r²SCAN run on WN/GaP(100) Schottky junction finished: energy per unit interface area = -0.86 J/m2
r²SCAN+rVV10 run on CoAl(110) on SiC(110) (zinc blende structure) finished: interfacial spacing d = 1.84 Å
r²SCAN+rVV10 run on YSb(100)/TiB2(10-12) interface finished: W_sep = 2.42 J/m2, minimum atom–atom distance between film and substrate = 2.78 Å, contact potential difference Φ(film) − Φ(substrate) = 0.65 eV
r²SCAN+rVV10 with HSE06 band edges run on TmMg(110)/Cs2ZrCl6(110) (remark: this method failed a lab check: a barrier's change between two metals on one substrate; 4f levels left out) finished: electron Schottky barrier = 0.32 eV, hole Schottky barrier = 4.60 eV
HSE06 + SOC run on Mg0.3125Hg0.6875S/CdSe0.5S0.5 on InP(001) finished: conduction band step from the first layer to the second layer = 0.397 eV, valence band step from the second layer to the first layer = -0.042 eV, computed energy gap of the first layer = 1.300 eV, computed energy gap of the second layer = 1.655 eV
r²SCAN with HSE06 band edges run on ZrRh3/SiGe(100) Schottky junction (remark: this method failed its lab check) finished: electron Schottky barrier = 0.62 eV, hole Schottky barrier = 0.42 eV
r²SCAN+rVV10 with HSE06 band edges run on CuAlTe2(110)/CdSnAs2(110) heterojunction (remark: not checked against measurements) finished: valence band step from the substrate to the film = -0.20 eV, conduction band step from the substrate to the film = 1.72 eV
r²SCAN+rVV10 run on Nb5Ge3(110)/Cd(0001) interface finished: W_sep = 2.18 J/m2, minimum atom–atom distance between film and substrate = 2.85 Å, contact potential difference Φ(film) − Φ(substrate) = 0.02 eV
r²SCAN+rVV10 with HSE06 band edges run on Bi(01-12)/Ag2O(110) (remark: this method failed a lab check: a barrier's change between two metals on one substrate) finished: electron Schottky barrier = 0.19 eV, hole Schottky barrier = 0.84 eV
r²SCAN+rVV10 run on In(110)/La2O2Se(01-11) interface (remark: this method failed a lab check: work of separation) finished: W_sep = 0.56 J/m2
r²SCAN run on HfSi on SiGe(001) finished: energy per unit interface area = 1.69 J/m2
HSE06 run on platinum substitution for cobalt at the CoSi2(001)/Si0.5Ge0.5(001) interface, incorporated dose: 1.62x10^14 at/cm2 (remark: the contact is strongly strained; an idealized interface; the same calculation in r2SCAN failed its lab check) finished: energy of segregation to the interface from within CoSi2 = 0.23 eV
r²SCAN+rVV10 with HSE06 band edges run on GaSe/GaTe heterobilayer (remark: this method failed a lab check: barrier for holes) finished: valence band step from the top layer to the bottom layer = 0.712 eV
r²SCAN run on IrGe/ZnO(0001) Schottky junction finished: energy per unit interface area = 1.35 J/m2
r²SCAN+rVV10 with HSE06 band edges run on F-43m VFeSb(110) on F-43m SiGe(110) finished: valence band step from the substrate to the film = -0.08 eV, conduction band step from the substrate to the film = 0.36 eV
HSE06 + SOC run on GaSb0.625As0.375/AlSb0.3125As0.6875 on InP(001) finished: conduction band step from the first layer to the second layer = 0.215 eV, valence band step from the second layer to the first layer = 0.660 eV, computed energy gap of the first layer = 0.648 eV, computed energy gap of the second layer = 1.523 eV
HSE06 run on CdSiAs2(101)/CdSnP2(101) heterojunction (remark: not checked against measurements) finished: valence band step from the substrate to the film = 0.20 eV, conduction band step from the substrate to the film = 0.46 eV
r²SCAN+rVV10 with HSE06 band edges run on R-3m BaTiF6(11-20) on F-43m AlAs(110) finished: valence band step from the substrate to the film = -5.93 eV, conduction band step from the substrate to the film = -1.27 eV
r²SCAN with HSE06 band edges run on Ti3Pt5/GaSb(100) Schottky junction (remark: this method failed its lab check) finished: electron Schottky barrier = 0.45 eV, hole Schottky barrier = 0.09 eV
r²SCAN run on PdAs2/AlN(000-1) Schottky junction finished: energy per unit interface area = 2.25 J/m2
r²SCAN+rVV10 run on NbPd3(001)/TaC(100) interface finished: W_sep = 3.45 J/m2, minimum atom–atom distance between film and substrate = 2.09 Å, contact potential difference Φ(film) − Φ(substrate) = 1.22 eV
r²SCAN+rVV10 run on NdTe(100)/SrO(100) interface finished: minimum atom–atom distance between film and substrate = 2.25 Å, interface dipole = 2.13 eV
r²SCAN+rVV10 run on Pd3Sn(111)/Ti5Al2C3(0001) interface finished: W_sep = 4.19 J/m2, minimum atom–atom distance between film and substrate = 2.46 Å, contact potential difference Φ(film) − Φ(substrate) = -0.01 eV
r²SCAN+rVV10 run on LaYO3(100)/Pb2ZrTiO6(100) [perovskite (110)] interface finished: minimum atom–atom distance between film and substrate = 1.96 Å
r²SCAN+rVV10 run on Pnma Co2Si(100) on Fm-3m CaF2(111) finished: minimum atom–atom distance between film and substrate = 1.97 Å, interface dipole = 0.75 eV
r²SCAN+rVV10 run on Cmcm KCuO2(010) on P6322 BaAl2O4(0001) finished: W_sep = 1.58 J/m2, minimum atom–atom distance between film and substrate = 1.89 Å, interface dipole = -3.61 eV
r²SCAN with HSE06's opening run on amorphous-SiO2/mostly crystalline HfO2 interface with an oxide layer of Ti and Ga in a 75:25 ratio (remark: a learned potential made the glass) finished: computed electronic band gap of the slab model = 4.274 eV
r²SCAN+rVV10 run on CuAl2(110)/CsBr(110) interface finished: minimum atom–atom distance between film and substrate = 2.63 Å, interface dipole = 1.79 eV
r²SCAN+rVV10 run on YZn(100)/NaHoS2(10-14) interface finished: minimum atom–atom distance between film and substrate = 2.77 Å, interface dipole = 0.35 eV
r²SCAN+rVV10 with HSE06 band edges run on NbB2(11-20)/RbBr(100) (remark: this method failed a lab check: a barrier's change between two metals on one substrate) finished: electron Schottky barrier = 1.76 eV, hole Schottky barrier = 3.60 eV
r²SCAN with HSE06 band edges run on V3Si/Si(100) Schottky junction, with interfacial Ag (remark: this method failed its lab check) finished: electron Schottky barrier = 0.48 eV, hole Schottky barrier = 0.64 eV
r²SCAN+rVV10 run on Rh2P(110)/Sr3As4(010) interface finished: minimum atom–atom distance between film and substrate = 2.39 Å, interface dipole = 1.55 eV